| crystal | symmetry | theory | Mo 4d PDOS per atom integrated over occupied states | DOS-weighted average of E − EF over occupied Mo 4d states [eV] | V 3d PDOS per atom integrated over occupied states | DOS-weighted average of E − EF over occupied V 3d states [eV] | S 3p PDOS per atom integrated over occupied states | DOS-weighted average of E − EF over occupied S 3p states [eV] |
|---|---|---|---|---|---|---|---|---|
| V4MoS8 | P63/mmc | r²SCAN | 5.0 | -3.77 | 3.9 | -2.70 | 4.4 | -4.34 |